Simulation summary

formula & space group & system & functional & remark & result & expt. \\
\hline
ordered CdSiP1.5Sb0.5 & C2, #5 & - & PBEsol & - & volume 23 Å³ per atom & - \\
KNaTeCl6 & P312, #149 & - & HSE06 & - & theoretical band gap 3.9 eV & - \\
Na3AsS4 (sodium thioarsenate) & Pmn21, #31 & - & r2SCANh+SOC & - & volume 27 Å³ per atom & - \\
Na2HgSiS4 & I-42m, #121 & -4.5% strain along the [110] axis, no transverse cell relaxation & PBEsol & - & energy relative to the unstrained cell 11.85 meV/atom; uniaxial stress, positive in tension -3.560 GPa & - \\
ordered Mg0.75Zn0.25O & P3m1, #156 & uniaxial [0001] strain of -1% & rigid-ion Morse (force field) & - & energy relative to the unstrained cell 0.455 meV/atom; uniaxial stress, positive in tension -1.180 GPa & - \\
ordered PtI0.5Br1.5 & P1, #1 & -3% isotropic strain within the (001) plane & LDA & - & theoretical smallest direct gap 1.236 eV & - \\
Ga4Al3PAs6 & R3m, #160 & uniaxial [0001] strain of +1.5% & r²SCAN & without LO-TO splitting & highest zone-center phonon 405 cm⁻¹ & - \\
SbInSe3 & P21/m, #11 & - & PBEsol & without LO-TO splitting & highest zone-center phonon 198 cm⁻¹ & - \\
Pt2CuAl & Cmmm, #65 & - & PBEsol & - & bulk modulus 219 GPa & - \\
CuSe & Pmmn & - & rVV10 & doubtful & mean Fermi velocity 4.834 10⁵ m/s & - \\
TaRu2Cu & Fm-3m, #225 & - & LDA & - & formation energy -0.1 eV per atom & - \\
ZrCu3S4 & P-43m & - & PBEsol & without LO-TO splitting & highest zone-center phonon 409 cm⁻¹ & - \\
Y2Sc3In2N7 & R3m, #160 & - & PBEsol & - & elastic Debye temperature 614.8 K & - \\
HfFeCoGa & F-43m, #216 & - & PBEsol & - & formation energy -0.5 eV per atom & - \\
NiSi2 (nickel disilicide) & Fm-3m, #225 & - & PBEsol & without LO-TO splitting & highest zone-center phonon 330 cm⁻¹ & - \\
half-Heusler lithium zinc arsenide & - & - & GLLB-SC & - & theoretical smallest direct gap 1.208 eV & band gap = 1.51 eV \\
CaZnAsCl & R-3m, #166 & - & LDA+U & - & volume 22 Å³ per atom & - \\
Mg3Ir2PtIn3 & P-62m, #189 & - & HSE06 & - & volume 18 Å³ per atom & - \\
ordered Hf0.5Ti0.5Cu2In & P4/mmm, #123 & - & PET-OMat-S (machine-learned potential) & - & volume 16 Å³ per atom & - \\
PdF4 (palladium tetrafluoride) & Fdd2, #43 & +1.6% isotropic strain within the (001) plane & optB88-vdW & - & theoretical smallest direct gap 0.850 eV & - \\
MgTiO3 (magnesium metatitanate) & C2/m, #12 & at the lattice parameters of MgSiO3 & PBEsol+DMFT & - & theoretical band gap 5.0 eV & unstrained MgTiO3 (R-3): band gap = 3.7 eV (298 K) \\
KSr2SbO & P4/mmm, #123 & - & HSE06 & - & theoretical smallest direct gap 1.141 eV; hole mass (harmonic mean over directions) 0.296 m_e & - \\
Al2B5N6P & R3m, #160 & (0001) plane strained biaxially by +3%, remaining dimensions unchanged & PET-OMat-S (machine-learned potential) & without LO-TO splitting & highest zone-center phonon 1146 cm⁻¹ & - \\
La2AlNiO6 & C2/m & - & SevenNet-0 (machine-learned potential) & - & highest zone-centre vibration of the computed cell 595.0 cm⁻¹ & - \\
SnSi5 & Cmc21, #36 & - & GFN1-xTB (tight binding) & without LO-TO splitting & highest zone-center phonon 505 cm⁻¹ & - \\
ordered Cd0.125Zn0.875Te & P3m1, #156 & - & PBEsol & - & hole mass (harmonic mean over directions) 0.303 m_e; shear modulus (Hill average) 21.82 GPa; Young's modulus (Hill average) 56.91 GPa; elastic constant C11 78.87 GPa; elastic constant C12 35.81 GPa & - \\
SrNiO3 (strontium nickelate) & P63mc, #186 & - & PBEsol & - & bulk modulus 83 GPa & - \\
BaCuAgO2 & C2/c, #15 & - & HSE06 & - & formation energy -1.3 eV per atom & - \\
Al7As5Sb2 & I-4m2 & - & GFN1-xTB (tight binding) & without LO-TO splitting & highest zone-center phonon 390 cm⁻¹ & - \\
AgIn4AlSe8 & P-42m, #111 & - & HSE06 & - & volume 29 Å³ per atom & - \\
Fr3CsCuBr3 & Amm2, #38 & - & PBEsol & - & formation energy -1.2 eV per atom & - \\
Ba2ScBiO6 & Fm-3m, #225 & - & r2SCAN+rVV10 & doubtful & hole mass (harmonic mean over directions) 1.172 m_e & - \\